Simulation summary

- TiRh4Zn2Ge (P4/mmm): DFT-r2SCAN field gradient Vzz (Ge) -0.55 ×10²¹ V/m², field gradient's asymmetry (Ge) 0.00, quadrupole coupling size (Ge) 2.60 MHz, highest NQR line (Ge) 0.433 MHz
- RbK₂BAs₂ (No. 15): r2SCAN+rVV10 field gradient Vzz (Rb) -3.08 ×10²¹ V/m², field gradient's asymmetry (Rb) 0.64, quadrupole coupling size (Rb) 9.94 MHz, highest NQR line (Rb) 5.30 MHz, field gradient Vzz (K) 1.38 ×10²¹ V/m², field gradient's asymmetry (K) 0.53
- YNi₉Zn₂ (No. 166): DFT-r2SCAN field gradient Vzz (Y) 5.60 ×10²¹ V/m², field gradient's asymmetry (Y) 0.00, field gradient Vzz (Zn) -0.47 ×10²¹ V/m², field gradient's asymmetry (Zn) 0.00, quadrupole coupling size (Zn) 1.40 MHz, highest NQR line (Zn) 0.420 MHz
- TiPt6Zn (P4/mmm): DFT-r2SCAN field gradient Vzz (Ti) -0.16 ×10²¹ V/m², field gradient's asymmetry (Ti) 0.00, quadrupole coupling size (Ti) 0.958 MHz, highest NQR line (Ti) 0.205 MHz, field gradient Vzz (Zn) 0.93 ×10²¹ V/m², field gradient's asymmetry (Zn) 0.00
- HfPdAg (No. 107): DFT-r2SCAN field gradient Vzz (Hf) 4.75 ×10²¹ V/m², field gradient's asymmetry (Hf) 0.00, quadrupole coupling size (Hf) 387 MHz, highest NQR line (Hf) 82.9 MHz, field gradient Vzz (Pd) -6.38 ×10²¹ V/m², field gradient's asymmetry (Pd) 0.00
- C₁₁H₁₁NO₅Zn (No. 4): r2SCAN+rVV10 field gradient Vzz (N) -7.05 ×10²¹ V/m², field gradient's asymmetry (N) 0.29, quadrupole coupling size (N) 3.48 MHz, highest NQR line (N) 2.87 MHz, field gradient Vzz (Zn) 7.03 ×10²¹ V/m², field gradient's asymmetry (Zn) 0.60
- ScAu2Al2 (I4/mmm): DFT-r2SCAN field gradient Vzz (Sc) 2.88 ×10²¹ V/m², field gradient's asymmetry (Sc) 0.00, quadrupole coupling size (Sc) 15.3 MHz, highest NQR line (Sc) 3.28 MHz, field gradient Vzz (Al) -0.61 ×10²¹ V/m², field gradient's asymmetry (Al) 0.00
- Sr₂US₄ (No. 55): r2SCAN+rVV10 field gradient Vzz (Sr) -3.37 ×10²¹ V/m², field gradient's asymmetry (Sr) 0.99, quadrupole coupling size (Sr) 24.9 MHz, highest NQR line (Sr) 3.79 MHz